Computed values

When an O atom (neighbours Ga at 1.88 Å (which has 3 O), In at 2.05 Å (5 O), In at 2.18 Å (6 O); 2.96 Å from the defect) at an O vacancy (charge 0; the missing O was bonded to 1 In, 1 Ga and 1 Zn; nearest metals Ga at 1.4 Å, Zn at 1.6 Å, In at 2.1 Å, Zn at 3.3 Å and Zn at 3.4 Å) in amorphous In-Ga-Zn oxide (In:Ga:Zn = 5:1:3) (1 eV broadening, energy scale calibrated to ZnO's measured peak) is calculated with LAK with a full core hole on r²SCAN geometries (remark: not checked against measurements; a learned potential made the glass), the O K-edge absorption cross section at the 1st of 3 peaks is 0.84 Mb, the absolute height of the 2nd of 3 peaks in the oxygen K-edge absorption spectrum is 0.88 Mb and the O K-edge NEXAFS cross section at the 3rd of 3 maxima is 0.31 Mb.
When an O atom (neighbours Ga at 1.85 Å (which has 4 O), Ga at 1.86 Å (5 O), Zn at 1.91 Å (4 O)) in a-InGaZnO (In:Ga:Zn = 2:1:3) (sample 1, generated by quenching, no defect introduced, smeared by 1 eV, energy axis anchored to the peak position measured for ZnO) is calculated with r²SCAN with a full core hole (remark: not checked against measurements; a learned potential made the glass), the O K-edge absorption cross section at the 1st of 4 peaks is 1.27 Mb, the absolute height of the 2nd of 4 peaks in the oxygen K-edge absorption spectrum is 0.77 Mb, the O K-edge NEXAFS cross section at the 3rd of 4 maxima is 0.65 Mb and the σ_peak (O K-edge, peak 4 of 4) is 0.46 Mb.
When an O atom (neighbours Ga at 1.90 Å (which has 5 O), Zn at 1.97 Å (4 O), In at 2.19 Å (6 O), In at 2.23 Å (6 O)) in a-InGaZnO (In:Ga:Zn = 3:2:1) (sample 8, generated by quenching, no defect introduced, smeared by 1 eV, energy axis anchored to the peak position measured for ZnO) is calculated with r²SCAN with half a core hole (remark: not checked against measurements; a learned potential made the glass), the O K-edge absorption cross section at the 1st of 3 peaks is 1.25 Mb, the absolute height of the 2nd of 3 peaks in the oxygen K-edge absorption spectrum is 1.14 Mb and the O K-edge NEXAFS cross section at the 3rd of 3 maxima is 0.86 Mb.
We ran LAK with a full core hole on r²SCAN geometries on an O atom (neighbours Ga at 1.87 Å (which has 4 O), Ga at 1.92 Å (5 O), Ga at 1.94 Å (4 O), In at 2.62 Å (6 O)) in amorphous In-Ga-Zn oxide (In:Ga:Zn = 1:4:1) (defect-free, quenched sample 2, 1 eV broadening, energy scale calibrated to ZnO's measured peak) (remark: not checked against measurements; a learned potential made the glass) and found that its O K-edge absorption cross section at the 1st of 2 peaks is 1.33 Mb and its absolute height of the 2nd of 2 peaks in the oxygen K-edge absorption spectrum is 1.14 Mb.
We ran r²SCAN with half a core hole on an O atom (of a hydroxyl; neighbours Zn at 2.01 Å (which has 4 O), Zn at 2.01 Å (4 O), Zn at 2.04 Å (4 O); H at 0.977 Å; 0.98 Å from the defect) at interstitial H (charge +1; as a hydroxyl; nearest metals Zn at 2.4 Å, Zn at 2.5 Å, Zn at 2.6 Å, Zn at 2.6 Å and Ga at 2.8 Å) in amorphous gallium-zinc oxide (1:5 Ga:Zn) (convolved with a 1 eV broadening function, energies calibrated on the observed peak of ZnO) (remark: not checked against measurements; a learned potential made the glass) and found that its O K-edge absorption cross section at the 1st of 2 peaks is 0.76 Mb and its absolute height of the 2nd of 2 peaks in the oxygen K-edge absorption spectrum is 1.93 Mb.
We ran r²SCAN with half a core hole on an O atom (neighbours Ga at 1.86 Å (which has 4 O), Zn at 1.88 Å (4 O), In at 2.10 Å (6 O)) in a-InGaZnO (In:Ga:Zn = 2:3:1) (sample 8, generated by quenching, no defect introduced, smeared by 1 eV, energy axis anchored to the peak position measured for ZnO) (remark: not checked against measurements; a learned potential made the glass) and found that its O K-edge absorption cross section at the 1st of 2 peaks is 1.21 Mb and its absolute height of the 2nd of 2 peaks in the oxygen K-edge absorption spectrum is 0.96 Mb.
We ran LAK with a full core hole on r²SCAN geometries on an O atom (neighbours Ga at 1.83 Å (which has 4 O), Zn at 1.95 Å (4 O), In at 2.08 Å (5 O)) in a-InGaZnO (In:Ga:Zn = 3:1:1) (sample 8, generated by quenching, no defect introduced, smeared by 1 eV, energy axis anchored to the peak position measured for ZnO) (remark: not checked against measurements; a learned potential made the glass) and found that its O K-edge absorption cross section at the 1st of 4 peaks is 0.90 Mb, its absolute height of the 2nd of 4 peaks in the oxygen K-edge absorption spectrum is 1.05 Mb, its O K-edge NEXAFS cross section at the 3rd of 4 maxima is 0.53 Mb and its σ_peak (O K-edge, peak 4 of 4) is 0.45 Mb.
When an O atom (neighbours Ga at 1.89 Å (which has 4 O), Zn at 1.97 Å (4 O), Zn at 2.01 Å (4 O), In at 2.25 Å (6 O); 3.89 Å from the defect) at an O vacancy (charge +2; the missing O was bonded to 1 In, 1 Ga and 1 Zn; nearest metals Zn at 2.7 Å, Zn at 2.7 Å, Ga at 2.8 Å, In at 3.1 Å and Ga at 3.6 Å) in a-InGaZnO (In:Ga:Zn = 2:1:2) (convolved with a 1 eV broadening function, energies calibrated on the observed peak of ZnO) is calculated with r²SCAN with half a core hole (remark: not checked against measurements; a learned potential made the glass; includes a lasting rearrangement of the glass), the O K-edge absorption cross section at the 1st of 2 peaks is 1.09 Mb and the absolute height of the 2nd of 2 peaks in the oxygen K-edge absorption spectrum is 1.19 Mb.
When an O atom (neighbours Zn at 1.94 Å (which has 4 O), Ga at 1.95 Å (5 O), In at 2.15 Å (6 O), In at 2.24 Å (6 O)) in amorphous InGaZnO4 (cooled at 270 K/ps) (defect-free, quenched sample 3, 1 eV broadening, energy scale calibrated to ZnO's measured peak) is calculated with LAK with a full core hole on r²SCAN geometries (remark: not checked against measurements; a learned potential made the glass), the O K-edge absorption cross section at the 1st of 3 peaks is 0.90 Mb, the absolute height of the 2nd of 3 peaks in the oxygen K-edge absorption spectrum is 0.91 Mb and the O K-edge NEXAFS cross section at the 3rd of 3 maxima is 0.70 Mb.
We ran r²SCAN with a full core hole on an O atom (neighbours Ga at 1.88 Å (which has 4 O), Ga at 1.98 Å (5 O), Ga at 2.18 Å (5 O)) in amorphous indium-gallium oxide (1:5 In:Ga) (sample 4, generated by quenching, no defect introduced, smeared by 1 eV, energy axis anchored to the peak position measured for ZnO) (remark: not checked against measurements; a learned potential made the glass) and found that its O K-edge absorption cross section at the 1st of 2 peaks is 1.22 Mb and its absolute height of the 2nd of 2 peaks in the oxygen K-edge absorption spectrum is 0.83 Mb.
When an O atom (neighbours Ga at 1.90 Å (which has 4 O), Zn at 1.98 Å (4 O), Zn at 2.05 Å (4 O), Zn at 2.10 Å (4 O); 1.75 Å from the defect) at an O vacancy (charge +2; the missing O was bonded to 2 Ga and 2 Zn; nearest metals Ga at 1.8 Å, Zn at 2.3 Å, Zn at 2.6 Å, Ga at 2.6 Å and Zn at 3.0 Å) in amorphous gallium-zinc oxide (2:1 Ga:Zn) (convolved with a 1 eV broadening function, energies calibrated on the observed peak of ZnO) is calculated with r²SCAN with a full core hole (remark: not checked against measurements; a learned potential made the glass; includes a lasting rearrangement of the glass), the O K-edge absorption cross section at the 1st of 3 peaks is 1.05 Mb, the absolute height of the 2nd of 3 peaks in the oxygen K-edge absorption spectrum is 1.05 Mb and the O K-edge NEXAFS cross section at the 3rd of 3 maxima is 0.53 Mb.
When an O atom (neighbours Zn at 1.81 Å (which has 3 O), Ga at 1.86 Å (4 O), Zn at 1.99 Å (4 O); 2.44 Å from the defect) at an O vacancy (charge +2; the missing O was bonded to 1 Ga and 3 Zn; nearest metals Ga at 2.1 Å, Zn at 2.4 Å, Zn at 2.4 Å, Zn at 2.6 Å and Zn at 3.3 Å) in amorphous gallium-zinc oxide (1:2 Ga:Zn) (convolved with a 1 eV broadening function, energies calibrated on the observed peak of ZnO) is calculated with r²SCAN with half a core hole (remark: not checked against measurements; a learned potential made the glass; includes a lasting rearrangement of the glass), the O K-edge absorption cross section at the 1st of 3 peaks is 1.04 Mb, the absolute height of the 2nd of 3 peaks in the oxygen K-edge absorption spectrum is 0.54 Mb and the O K-edge NEXAFS cross section at the 3rd of 3 maxima is 0.39 Mb.
When an O atom (neighbours Ga at 1.85 Å (which has 4 O), Zn at 1.88 Å (4 O), Ga at 1.92 Å (4 O)) in a-InGaZnO (In:Ga:Zn = 1:3:2) (sample 8, generated by quenching, no defect introduced, smeared by 1 eV, energy axis anchored to the peak position measured for ZnO) is calculated with LAK with a full core hole on r²SCAN geometries (remark: not checked against measurements; a learned potential made the glass), the O K-edge absorption cross section at the 1st of 3 peaks is 1.43 Mb, the absolute height of the 2nd of 3 peaks in the oxygen K-edge absorption spectrum is 0.87 Mb and the O K-edge NEXAFS cross section at the 3rd of 3 maxima is 0.38 Mb.
We ran r²SCAN with a full core hole on an O atom (neighbours In at 2.10 Å (which has 6 O), In at 2.19 Å (6 O), In at 2.29 Å (6 O), In at 2.39 Å (6 O)) in amorphous indium-zinc oxide (5:1 In:Zn) (sample 6, generated by quenching, no defect introduced, smeared by 1 eV, energy axis anchored to the peak position measured for ZnO) (remark: not checked against measurements; a learned potential made the glass) and found that its O K-edge absorption cross section at the 1st of 3 peaks is 1.08 Mb, its absolute height of the 2nd of 3 peaks in the oxygen K-edge absorption spectrum is 0.79 Mb and its O K-edge NEXAFS cross section at the 3rd of 3 maxima is 0.36 Mb.
When an O atom (neighbours In at 2.10 Å (which has 5 O), In at 2.12 Å (5 O), In at 2.25 Å (6 O), In at 2.41 Å (6 O)) in a-InGaZnO (In:Ga:Zn = 2:1:1) (sample 5, generated by quenching, no defect introduced, smeared by 1 eV, energy axis anchored to the peak position measured for ZnO) is calculated with r²SCAN with a full core hole (remark: not checked against measurements; a learned potential made the glass), the O K-edge absorption cross section at the 1st of 2 peaks is 1.37 Mb and the absolute height of the 2nd of 2 peaks in the oxygen K-edge absorption spectrum is 0.68 Mb.
We ran r²SCAN with half a core hole on an O atom (neighbours In at 2.09 Å (which has 6 O), In at 2.10 Å (5 O), In at 2.11 Å (6 O)) in amorphous In-Ga-Zn oxide (In:Ga:Zn = 4:1:1) (defect-free, quenched sample 5, 1 eV broadening, energy scale calibrated to ZnO's measured peak) (remark: not checked against measurements; a learned potential made the glass) and found that its O K-edge absorption cross section at the 1st of 3 peaks is 1.18 Mb, its absolute height of the 2nd of 3 peaks in the oxygen K-edge absorption spectrum is 0.88 Mb and its O K-edge NEXAFS cross section at the 3rd of 3 maxima is 0.96 Mb.